Calculated properties

Eu2IBrF2 (space group P21/m)
functional: r2SCAN+rVV10
total magnetic moment per atom: 2.3 μB/atom

Na3Fe2O3(PO4) (space group P1)
functional: DFT-PBE
total magnetic moment per atom: 0.0 μB/atom

KSiO2(OH) (space group P21)
functional: r2SCAN+rVV10
total magnetic moment per atom: 0.0 μB/atom

Y2PbB2 (space group P-6m2)
functional: DFT-r2SCAN
total magnetic moment per atom: 0.1 μB/atom